First-principles data

Formula & Symmetry & Method & Spin polarisation near the Fermi level [%] & Largest spin moment on one atom [μB] \\
\hline
tetragonal Gd$_2$Fe$_2$O$_3$Se$_2$ & #139 & DFT-PBEsol & -31.26 & 6.773 \\